First-principles data

Formula & Symmetry & Case & Method & Remark & Result \\
\hline
single Si vacancy on Pd-terminated Pd$_{2}$Si(11$\bar{2}$0) (Fe$_{2}$P type) & - & ideal cut, lowest-energy termination & RPBE + transition-state theory with r2SCAN vibrations & the same calculation in r2SCAN missed its lab check on pure metals' adatoms; its lowest form is Pd vacancy plus Pd on Si's site; the vibrations may not be converged with the k-points; a lower path may exist; this ideal face wouldn't be stable in equilibrium; the crystal distorts easily, so it may depend on the cell; may be far off, as the crystal is nearly unstable & log10 of the [001]-direction defect diffusion coefficient in cm²/s at 300 °C -5.4; log10 of the surface mass-transport diffusivity δD (cm³/s) at 100 °C along [001], stoichiometric crystal -29.8; log10 of the surface mass-transport diffusivity δD (cm³/s) at 300 °C along [001], stoichiometric crystal -23.9; log10 of the surface mass-transport diffusivity δD (cm³/s) at 400 °C along [001], stoichiometric crystal -22.2 \\
α-cristobalite SiO2(101) with 4.9 single silanols per nm² & - & reaction O-Sn(iPr)(NMe2)2* + H2O → O-Sn(iPr)(NMe2)(OH)* + HNMe2 (co-reactant's ligand exchange; following O-H* + Sn(iPr)(NMe2)3 → O-Sn(iPr)(NMe2)2* + HNMe2; the grafted Sn is bonded to one O of the surface), 1.63 nm² cell & HSE06-D3(BJ)//r2SCAN+rVV10 & - & calculated initial band gap E$_{g}$ of the thin slab with its surface states 5.01 eV; ε$_{HOMO}$ of the starting slab relative to the vacuum level -6.09 eV; E$_{LUMO}$ − E$_{vac}$ of the slab before reaction -1.08 eV; calculated band gap E$_{g}$ of the thin slab with surface states at the transition-state geometry 4.99 eV; calculated thin-slab band gap including surface states after the reaction and removal of any gaseous product 4.79 eV; vacuum-referenced highest occupied level of the reacted slab once any volatile product has desorbed -6.44 eV \\
amorphous TeO2 & - & reaction Te-O + HF → Te-F + H-O of one molecule with one Te-O bond, at one 1.89 Å bond picked for a low transition state, with the attacked Te bonded to 4 O, and the leaving O to 2 Te at an angle of 107° to the bond & r2SCAN+rVV10 & not checked against measurements; a learned potential made the glass & pre-reactive complex energy relative to the separated reactants (free molecule and empty glass) -0.81 eV \\
C on O's site with added H near the interface of amorphous SiO2 on β-Ga2O3(-201) & - & 3.2 Å into the β-Ga2O3 from interface 1 & r2SCAN & one site in one model; a metastable level in HSE06; the passivant doesn't stay bonded at the defect; its depth differs with its charge; the same calculation in HSE06 missed its lab check & Fermi-level position of the 0/-1 charge-state crossover above the β-Ga$_{2}$O$_{3}$ VBM 1.36 eV \\
HfSiO4 & I41/amd & La on Hf's site next to La on Hf's site, charge -1, spin 1/2, about C2h symmetry, nucleus: Si with 4 O at 1.60 to 1.61 Å, 1.61 Å from the atom with the most spin, mean of 2 alike & DD-PBE0 on HSE06 geometries & the isotropic part lacks core polarization & isotropic hyperfine constant a(²⁹Si) 15.4 MHz; axial component b of the ²⁹Si hyperfine tensor (A∥ = a + 2b) -0.47 MHz \\
F$_{2}$ on Ge(100)(2×1) with a single OH and a single H on each dimer, the OH groups aligned on one side of the row & - & coverage 0.78 per nm², reacted: split into 2 × F (on Ge), 1 F-F bond opened & HSE06-D3//r2SCAN+rVV10 & not checked against measurements & energy change on reactive adsorption of the gas-phase molecule (negative if exothermic) -6.28 eV \\
oxygen diffusion in bulk face-centered cubic gold & - & - & PBEsol & the same calculation in r2SCAN missed its lab check & Q$_{d}$, including any defect formation 0.62 eV \\
O at an interstitial site in low-density amorphous InGaZnO$_{4}$, ρ = 5.53 g cm⁻³ & - & at a site where it rests at charge 0 as a peroxide ion, with O bonded to Zn at 2.06 Å, Ga at 2.28 Å, In at 2.38 Å, and O bonded to Zn at 2.01 Å, In at 2.19 Å & r2SCAN & a learned potential made the glass; not checked against measurements, and a related check on crystals missed; a single hole may be bound too weakly; one site in one model & trap depth E$_{c}$ − E$_{t}$ (0/-1) 0.69 eV; trap depth E$_{c}$ − E$_{t}$ (-1/-2) 0.73 eV; trap level E$_{t}$ − E$_{v}$ (0/-1) 0.83 eV; trap level E$_{t}$ − E$_{v}$ (-1/-2) 0.80 eV \\
attack of H$_{2}$F$_{3}$⁻ in water that splits the Si–O bond of the anionic borosilicate glass model cluster [Si(OH)$_{3}$–OB(OH)$_{3}$]⁻ & - & 3 further explicit waters, etchant at 1 mol/L, associative path & ωB97M-V/C-PCM//B3LYP-D4 & this method missed its lab check; continuum solvation is poor at so high a charge & G(product complex) − G(separated reactants) at 25 °C -7.2 kJ mol⁻¹ \\
GaF3(01-12) at its fivefold site & - & ligand transfer F* + SiCl4 → Cl* + SiFCl3, which hands Cl to a top Ga atom (originally bonded to 5 F; already with 1 Cl in place of as many F), 2.01 nm² cell & r2SCAN+rVV10 & this method missed its lab check on barriers; a higher saddle may lie on the way; other bonds change too; the saddle covers only a later part of the step; the saddle covers only part of the step & energy barrier of the back reaction from the adsorbed products 0.45 eV \\
ordered Hf$_{0.5}$Zr$_{0.5}$O$_{2}$ & No. 7 & complex formed by an Y substitutional on Hf and a Sc substitutional on Hf, polar orthorhombic phase, Hf and Zr in alternate (001) planes, charge -1, spin 1/2, about C1 symmetry, nucleus: Zr with 7 O at 2.04 to 2.24 Å, 2.14 Å from the atom with the most spin & PBEsol on HSE06 geometries & this charge is never the stable one; the isotropic part lacks core polarization & ⁹¹Zr dipolar hyperfine term T (A∥ = a$_{iso}$ + 2T) 0.29 MHz \\
amorphous mixed oxide of indium, gallium and zinc in the atomic proportions 1:4:1 & - & Ga atom (neighbours O at 1.85, 1.88 and 1.89 Å; H at 1.60 Å; nearest metal In at 3.04 Å; 1.6 Å from the defect) at an O vacancy holding one H (charge 0; as H on metal; the missing O was bonded to 2 Ga and 1 Zn; nearest metals Ga at 1.8 Å, Ga at 1.9 Å, Zn at 2.1 Å, Zn at 3.5 Å and In at 3.7 Å) & HSE06 on r2SCAN geometries & a learned potential made the glass; it may ionize in a larger cell; this form is never the stable one in HSE06 & integrated s spin density within the atom's PAW sphere 0.064 electrons; atomic p spin population (PAW sphere) 0.048 electrons; d component of the site-projected spin magnetisation (PAW sphere) 0.002 electrons \\